Computed values

With PET-OMAD-S (machine-learned potential), we obtain for hexagonal MgCdCu₃Al intermetallic (P6₃mc, No. 186) (remark: without LO-TO splitting) an ω_max(Γ) of 375 cm⁻¹.

With MACE-MPA-0 (machine-learned potential), we obtain for ZrTa4Mo (Amm2) (remark: without LO-TO splitting) an ω_max(Γ) of 167 cm⁻¹.

Calculations on rhombohedral niobium molybdenum lead germanide (Nb₃Mo₃PbGe) (R3, No. 146) with PET-OMAD-S (machine-learned potential) (remark: without LO-TO splitting) yield an ω_max(Γ) of 234 cm⁻¹.

Calculations on tetragonal Co₃Au₃Sn₂ intermetallic (P-4m2, No. 115) with MACE-MPA-0 (machine-learned potential) (remark: without LO-TO splitting) yield an ω_max(Γ) of 182 cm⁻¹.

With PBEsol, we obtain for monoclinic Sc₄SiGe₃ (Cm, No. 8) (remark: without LO-TO splitting) an ω_max(Γ) of 342 cm⁻¹.

With PBEsol, we obtain for orthorhombic magnesium cadmium zinc telluride (Mg₂Cd₂ZnTe₅) (Imm2, No. 44) (remark: without LO-TO splitting) an ω_max(Γ) of 285 cm⁻¹.

Calculations on orthorhombic titanium carbide (Ti₅C₆) (Cmmm, No. 65) with MACE-MPA-0 (machine-learned potential) (remark: without LO-TO splitting) yield an ω_max(Γ) of 1015 cm⁻¹.

Calculations on trigonal MgNaSbCl₆ (P312, No. 149) with PBEsol (remark: without LO-TO splitting) yield an ω_max(Γ) of 288 cm⁻¹.

With PBEsol, we obtain for Ti8Re (I4/mmm) (remark: without LO-TO splitting) an ω_max(Γ) of 269 cm⁻¹.

With rVV10, we obtain for ZrMo4Se10 (P-3m1) (remark: without LO-TO splitting) an ω_max(Γ) of 277 cm⁻¹.

With PBEsol, we obtain for hexagonal AgCuSe (copper silver selenide) (P6₃/mmc, No. 194) (remark: without LO-TO splitting) an ω_max(Γ) of 186 cm⁻¹.

With SevenNet-0 (machine-learned potential), we obtain for tetragonal copper scandium telluride (CuScTe₂) (I-42d, No. 122) (remark: without LO-TO splitting) an ω_max(Γ) of 225 cm⁻¹.